{"formula": "a Si vacancy near the interface of SiO2 on 4H-SiC(1-100)", "case": "0.2 Å into the 4H-SiC from interface 2, at a site bonded to 3 C + 1 O", "xc": "DFT-HSE06", "remark": "one site in one model; the defect moves or rebonds away from this site; this method missed its lab check", "vertical (+2 → +1) level relative to the valence band maximum of 4H-SiC [eV]": 1.64, "Franck-Condon shift in the final state of the +2 → +1 charge transition [eV]": 0.56, "vertical (+1 → +2) level relative to the valence band maximum of 4H-SiC [eV]": 0.47, "Franck-Condon shift in the final state of the +1 → +2 charge transition [eV]": 0.61, "mass-weighted displacement ΔQ between charge states +2 and +1 [amu^½ Å]": 2.1}
{"formula": "substitutional C on the Si site near the Al2O3/4H-SiC(0001) interface", "case": "1.0 Å into 4H-SiC from interface 1, the Si face (0001) against Al2O3, site bonded to 3 C + 1 O", "xc": "DFT-HSE06", "remark": "one site in one model; one charge is only metastable; includes a wider rearrangement of the stack; this method missed its lab check; includes rebonding", "vertical (-1 → 0) level relative to the valence band maximum of 4H-SiC [eV]": 1.88, "Franck-Condon shift in the final state of the -1 → 0 charge transition [eV]": 1.78, "mass-weighted displacement ΔQ between charge states 0 and -1 [amu^½ Å]": 4.8}